{"compound": "Sr6Li2SbAsO12", "space_group": "No. 148", "system": "+0.8% biaxial strain in the (11-20) plane", "method": "HSE06@PBE", "calculated bandgap energy [eV]": 4.82}